formula; symmetry; system; functional; remark; result
In4NAs3; #25; -; AM05; -; near-Fermi-level density of states (DOS, window half-width ≈ 0.2 eV) 0.041 states/eV per atom
Pd5CdSb (palladium cadmium antimonide); #123; fixed Pd5InSb cell; BEEF-vdW; -; near-Fermi-level density of states (DOS, window half-width ≈ 0.2 eV) 0.341 states/eV per atom
Ti2NbN3 (titanium niobium nitride); #71; -3% (010) biaxial strain, out-of-plane dimension fixed; r2SCAN; -; "near-Fermi-level density of states (DOS, window half-width ≈ 0.2 eV) 0.396 states/eV per atom; strain energy Es 49.48 meV per atom; mean in-plane stress (negative in compression) -28.46 GPa"
intermetallic TaV5Rh2; #115; biaxially strained by +2% in the (001) plane; r2SCAN; doubtful: the average over energy may be far from the value at the Fermi level itself, and can even change the other way; near-Fermi-level density of states (DOS, window half-width ≈ 0.2 eV) 0.717 states/eV per atom
Al3NAs2; #164; -; PBEsol; -; near-Fermi-level density of states (DOS, window half-width ≈ 0.2 eV) 0.279 states/eV per atom
Hf2VSi2; P4/mbm; -; r2SCAN; -; near-Fermi-level density of states (DOS, window half-width ≈ 0.2 eV) 0.448 states/eV per atom
HfTi3WC5 (hafnium titanium tungsten carbide); #160; -; HSE06; -; near-Fermi-level density of states (DOS, window half-width ≈ 0.2 eV) 0.151 states/eV per atom
simple cubic antimony; -; -; rev-vdW-DF2; -; "near-Fermi-level density of states (DOS, window half-width ≈ 0.2 eV) 0.535 states/eV per atom; Fermi velocity averaged over the Fermi surface 15.35 10⁵ m/s"
intermetallic GdPdSn; #189; fixed GdPdAl cell; PBEsol+SOC; -; "near-Fermi-level density of states (DOS, window half-width ≈ 0.2 eV) 0.348 states/eV per atom; largest local magnetic moment (spin contribution) 6.770 μB; maximum magnitude of the site-projected orbital moment 0.035 μB"
intermetallic Ti3Co5; #65; uniaxial [001] strain of +1%, laterally clamped; r2SCAN; -; "near-Fermi-level density of states (DOS, window half-width ≈ 0.2 eV) 0.565 states/eV per atom; spin polarisation near the Fermi level 4.67 %; largest local magnetic moment (spin contribution) 1.278 μB"
YPd2Al; P63/mmc; +2% biaxial strain in the (0001) plane, other dimensions held; vdW-DF2; -; near-Fermi-level density of states (DOS, window half-width ≈ 0.2 eV) 0.547 states/eV per atom
intermetallic Zr2Zn3Al3; #47; biaxially strained by -1.5% in the (100) plane; r2SCAN; -; "near-Fermi-level density of states (DOS, window half-width ≈ 0.2 eV) 0.279 states/eV per atom; strain energy Es 5.916 meV per atom; mean in-plane stress (negative in compression) -3.776 GPa"
AmOBr (americium oxybromide); -; atomically thin sheet, biaxial strain ε∥ = +0.75%; TM; doubtful; "near-Fermi-level density of states (DOS, window half-width ≈ 0.2 eV) 1.364 states/eV per atom; spin polarisation near the Fermi level 100 %"
SrMoFeP2 (strontium molybdenum iron phosphide); #119; -; TPSS; -; "near-Fermi-level density of states (DOS, window half-width ≈ 0.2 eV) 0.461 states/eV per atom; spin polarisation near the Fermi level -15.99 %; largest local magnetic moment (spin contribution) 2.065 μB"
intermetallic V4Mo3Ru2; #164; under 8 GPa pressure; LDA; -; near-Fermi-level density of states (DOS, window half-width ≈ 0.2 eV) 0.709 states/eV per atom
CaCuOSe; P4/nmm; on the lattice of CaCuOTe; PBEsol+D3(BJ); doubtful; near-Fermi-level density of states (DOS, window half-width ≈ 0.2 eV) 0.901 states/eV per atom
intermetallic Co3Ni; #166; biaxially strained by +3% in the (0001) plane; AM05; -; "near-Fermi-level density of states (DOS, window half-width ≈ 0.2 eV) 1.185 states/eV per atom; Fermi velocity averaged over the Fermi surface 2.822 10⁵ m/s; spin polarisation near the Fermi level -72.87 %; largest local magnetic moment (spin contribution) 1.640 μB; strain energy Es 30.04 meV per atom; mean in-plane stress (negative in compression) 14.38 GPa"
Rh4CuAl5; P4/mmm; +1.2% biaxial strain in the (001) plane; PBEsol; doubtful; near-Fermi-level density of states (DOS, window half-width ≈ 0.2 eV) 0.288 states/eV per atom
intermetallic Nb4Ag; #87; fixed Mo4Ag cell; BEEF-vdW; -; near-Fermi-level density of states (DOS, window half-width ≈ 0.2 eV) 0.942 states/eV per atom
ordered PbZn0.5Hg0.5Te2; #10; -; PBEsol; -; near-Fermi-level density of states (DOS, window half-width ≈ 0.2 eV) 0.277 states/eV per atom
L12 PtNi3; Pm-3m; -1.5% uniaxial strain along [110]; PBEsol+SOC; -; "near-Fermi-level density of states (DOS, window half-width ≈ 0.2 eV) 1.670 states/eV per atom; largest local magnetic moment (spin contribution) 0.630 μB; maximum magnitude of the site-projected orbital moment 0.089 μB"
intermetallic RhCo3; #187; -; r2SCAN; -; "near-Fermi-level density of states (DOS, window half-width ≈ 0.2 eV) 0.780 states/eV per atom; Fermi velocity averaged over the Fermi surface 3.844 10⁵ m/s; spin polarisation near the Fermi level -60.04 %; largest local magnetic moment (spin contribution) 2.000 μB"
intermetallic CoPb; #12; fixed CoSn cell; HSE06; -; near-Fermi-level density of states (DOS, window half-width ≈ 0.2 eV) 0.387 states/eV per atom
HgAt; #225; -; HLE17; -; "near-Fermi-level density of states (DOS, window half-width ≈ 0.2 eV) 0.656 states/eV per atom; Fermi velocity averaged over the Fermi surface 6.095 10⁵ m/s"
Ti2CoNiSi2 (titanium cobalt nickel silicide); #160; +3% (0001) biaxial strain, out-of-plane dimension fixed; PBEsol; doubtful: the average over energy may be far from the value at the Fermi level itself, and can even change the other way; near-Fermi-level density of states (DOS, window half-width ≈ 0.2 eV) 0.746 states/eV per atom
MgSnSe2 (magnesium tin selenide); #123; -; LDA; -; near-Fermi-level density of states (DOS, window half-width ≈ 0.2 eV) 0.100 states/eV per atom
ZrNi4Sb (zirconium nickel antimonide); #216; biaxially strained by +2.4% in the (001) plane; PBEsol; -; "near-Fermi-level density of states (DOS, window half-width ≈ 0.2 eV) 0.667 states/eV per atom; spin polarisation near the Fermi level -32.14 %; largest local magnetic moment (spin contribution) 0.250 μB; strain energy Es 8.371 meV per atom; mean in-plane stress (negative in compression) 4.094 GPa"
intermetallic PtIrNi2Al4; #25; -; WC; -; near-Fermi-level density of states (DOS, window half-width ≈ 0.2 eV) 0.342 states/eV per atom
VNi2Si (vanadium nickel silicide); #11; under 20 GPa pressure; PBEsol; -; near-Fermi-level density of states (DOS, window half-width ≈ 0.2 eV) 0.646 states/eV per atom
intermetallic SrPdPb3; #107; -; PBEsol; doubtful; near-Fermi-level density of states (DOS, window half-width ≈ 0.2 eV) 0.366 states/eV per atom
HfZrIr6B (hafnium zirconium iridium boride); #216; biaxially strained by +1.5% in the (001) plane; BEEF-vdW; -; near-Fermi-level density of states (DOS, window half-width ≈ 0.2 eV) 0.419 states/eV per atom
intermetallic BaIrCu2; #166; -; HISS; -; "near-Fermi-level density of states (DOS, window half-width ≈ 0.2 eV) 0.300 states/eV per atom; Fermi velocity averaged over the Fermi surface 6.920 10⁵ m/s"